Computed values

GGA-PBEsol gives RbAgO2 (#15) a formation energy from the elements of -0.7 eV/atom.
r²SCAN predicts that Mo2W5 (#166) has a volume of 16 Å³ per atom.
DFT-LDA predicts that MgCdO2 (R3m) (at 2 GPa) has a lowest optical-branch frequency at the BZ center (negative for an imaginary mode) of 79.66 cm^-1.
r²SCAN predicts that rutile-type ruthenium dioxide (ε_biax = +3% in the (110) plane, all other strains zero) has an electron-phonon coupling constant λ of 0.501 and an electronic MFP λe (T = 300 K) of 5.184 nm.
GGA-PBEsol predicts that CsK3S2 (P-4m2) has a C13 of 11.27 GPa, a C33 of 32.81 GPa, a C44 of 5.11 GPa, a Poisson's ratio (Hill) of 0.326, a longitudinal wave velocity of the polycrystalline aggregate of 3.412 km s⁻¹ and a transverse wave speed cT in a polycrystalline solid of 1.735 km s⁻¹.
r²SCAN gives NaLiRaSnSe4 (#82) (+1.2% strain applied along the [001] axis) a volume of 30 Å³ per atom.
WC gives Y3Sb2Se (P-3m1) a volume of 27 Å³ per atom.
vdW-DF2 predicts that MoPt (#123) has a lowest optical-branch frequency at the BZ center (negative for an imaginary mode) of 109.4 cm^-1.